O2 dissociation (O2* → 2 O*) on Ir(111) with 1.9 preadsorbed CH2CHCH2 per nm², 1.03 nm² surface supercell
functional: rev-vdW-DF2
transition-state O–O bond length for the bond being broken: 1.68 Å
magnitude of the TS imaginary frequency with the slab atoms held fixed: 367 1/cm
net adsorbate charge at the transition state from Bader analysis: -0.94 e
ΔZPE‡ (forward): -0.03 eV